Computed values

Rb2As2Cl3F5 (P1)
functional: hybrid DFT (HSE06)
remark: doubtful: it includes the strain energy of another functional's geometry
alloy formation enthalpy from the C2 parent compounds RbAsF<sub>4</sub> and RbAsCl<sub>4</sub>: -12.16 meV/atom

RbAsCl2F2 (C2)
functional: DFT (r2SCAN)
remark: doubtful: the cell and its end members may not have kept one structure
alloy formation enthalpy from the C2 parent compounds RbAsF<sub>4</sub> and RbAsCl<sub>4</sub>: 1.004 meV/atom